missing O atom with N added, near the boundary of amorphous HfO2 on amorphous InGaZn4O7 (0.9 Å into the amorphous InGaZn4O7 from interface 2) was studied in hybrid DFT (HSE06) (remark: one site in one model), where its net spin moment of the cell at charge +1 equals 0.00 μB, its shortest bond distance from the N atom, to a neighbouring O, charge state +1 equals 1.471 Å and its IAO charge of the N atom, charge state +1 equals -0.89 e.
Within HSE06 (relaxed in HSE06), interstitial O in amorphous In-Ga oxide (In:Ga = 1:5) (remark: a learned potential made the glass; not checked against measurements, and a related check on crystals missed) is found to have a std. dev. of the charge-state transition level ε(0/-2) over sites of 0.22 eV, a std. dev. of the charge-state transition level ε(0/-1) over sites of 0.31 eV, a std. dev. of the charge-state transition level ε(-1/-2) over sites of 0.21 eV, an intersite standard deviation of the height of the (0/-2) level above the top of the valence band of 0.24 eV, an intersite standard deviation of the height of the (0/-1) level above the top of the valence band of 0.31 eV and an intersite standard deviation of the height of the (-1/-2) level above the top of the valence band of 0.26 eV.
Within hybrid DFT (HSE06), F replacing O in monoclinic ZrO2 (P21/c, monoclinic) (charge 0, spin 1/2, on the O site with 3 Zr at a mean 2.09 Å, about C1 symmetry) is found to have a summed spin population Σρ(F) of 0.01 electrons, a summed spin population Σρ(O) of 0.29 electrons and a summed spin population Σρ(Zr) of 0.70 electrons.
The Pd interstitial in sinoite (Si2ON2) (with the pure elements as reservoirs) was studied in r²SCAN with HSE06 band edges (remark: a lower state may be missing; not checked against measurements), where its formation energy with the Fermi level at midgap equals 2.95 eV and its most stable charge state with the Fermi level at midgap equals 0.00 e.
An In atom (neighbours O at 2.02, 2.03, 2.08, 2.29 and 2.44 Å; nearest metal In at 3.17 Å; 4.91 Å from the defect) at an O vacancy (charge +1; the missing O was bonded to 2 In, 1 Ga and 1 Zn; nearest metals In at 1.9 Å, Zn at 2.3 Å, In at 2.8 Å, Ga at 3.3 Å and Ga at 3.4 Å) in amorphous phase of InGaZnO4 (270 K/ps quench) was studied in DFT (r2SCAN) (remark: a learned potential made the glass; it may ionize in a larger cell; this form is never the stable one in HSE06), where its site-projected s spin magnetisation (PAW sphere) equals 0.005 electrons, its p-orbital spin population in the atom's PAW sphere equals 0.002 electrons and its d-orbital spin population in the atom's PAW sphere equals 0.000 electrons.
gaseous GaH2(NEtMe) (name: (ethylmethylamido)dihydridogallium) was studied in B2GP-PLYP-D3(BJ)//ωB97X-D3(BJ) (remark: not checked against measurements; the ion is at best metastable), where its adiabatic EA equals -0.09 eV and its vertical detachment energy (VDE) of the anion equals 0.68 eV.
Within r²SCAN on HSE06 geometries, interstitial O in wurtzite ZnO (P63mc) (charge +1, spin 1/2, about C1 symmetry, nucleus: Zn with 4 O at 1.92 to 2.10 Å, 2.1 Å from the atom with the most spin) (remark: the isotropic part lacks core polarization) is found to have a ⁶⁷Zn Fermi contact parameter a of -12.0 MHz and an axial hyperfine parameter b(⁶⁷Zn) (where A∥ = a + 2b) of 3.27 MHz.
Within HSE06 on r²SCAN+rVV10 geometries, a (001)-oriented anatase TiO2/SnO2 superlattice (2 and 2 cation planes in turn, stress-free, space group Pmma) (remark: not checked against measurements) is found to have a theoretical bandgap energy of 3.6 eV.
The reaction Mo(cht)(CO)3 → Mo(cht)(CO)2* + CO (Mo(cht)(CO)3 = tricarbonyl(cycloheptatriene)molybdenum) at a full inhibitor layer of aniline (bound by aniline + OH* → C6H6N* + H2O; 4.5 per nm²) on non-crystalline Al2O3 with 7.2 surface OH groups per square nanometer (1.11 nm² cell) was studied in HSE06-D3(BJ)//r²SCAN+rVV10 (remark: not checked against measurements; a structure isn't fully relaxed; from a constrained structure, not a true saddle; one patch of a glass that a learned potential made; other bonds change too; the slab has a lower form), where its transition-state energy referenced to the reactants at infinite separation equals 7.90 eV, its ΔE‡ (from the adsorbed state) equals 8.53 eV and its inhibitor-induced shift in transition-state energy (inhibited minus uninhibited surface, each at its best site) equals 7.63 eV.
Within LAK on r²SCAN geometries, the P63mc phase of ZnO incorporating 2.6×10²¹ Ga atoms per cm³ in place of 6.25% of its Zn atoms (periodic array of neutral dopants, at the undoped r2SCAN lattice, no spin-orbit coupling) (remark: not checked against measurements) is found to have an EF − EC (rigid-band approximation, undoped host at the same electron concentration) of 1.737 eV and a density of states at EF with the host bands unperturbed and EF shifted to give the same electron concentration of 3.3e+21 per eV per cm³.
An O atom (bonded to 1 Ga and 3 Zn; 2.81 Å from the defect) at an O vacancy holding one H (charge -1; as H on metal; the missing O was bonded to 2 Ga and 2 Zn; nearest metals Ga at 1.3 Å, Zn at 1.8 Å, Zn at 2.1 Å, Zn at 3.2 Å and Zn at 3.4 Å) in amorphous oxide of Ga and Zn in the atomic ratio 1:1 was studied in LAK on r²SCAN geometries (remark: such values missed their lab check; a learned potential made the glass; metals trap two of the electrons, and in HSE06 such forms are almost never as stable as charge +1), where its ¹⁷O quadrupolar coupling constant C_Q equals 2.41 MHz.
Within ωB97M-V/SMD//B3LYP-D4 with no outer waters, [GeF3(OH)3]²⁻(aq) (octahedral, singlet) is found to have a smallest Ge–F Wiberg bond index (WBI) of 0.45, a maximum Ge–F bond order (Wiberg) of 0.47, a minimum Ge–OH Wiberg bond order of 0.58 and a maximum Ge–OH Wiberg bond index of 0.61.